{"formula": "wurtzite gallium nitride", "case": "complex of substitutional zinc on the gallium site and substitutional zinc on the gallium site, charge -1, spin 1/2, about Cs symmetry, nucleus: Ga with 4 N at 1.92 to 1.96 Å, 3.69 Å from the atom with the most spin, mean of 2 alike", "xc": "PBEsol on HSE06 geometries", "⁶⁹Ga quadrupole coupling constant [MHz]": -8.76, "local spin population from Voronoi analysis [electrons]": -0.001}